First-principles data

Crystal & Space group & Method & Lowest optical phonon frequency at Γ (imaginary shown as negative) [1/cm] \\
\hline
CeGeNi$_{4}$ & Cmmm, orthorhombic & MACE-MPA-0 (machine-learned potential) & 87.17 \\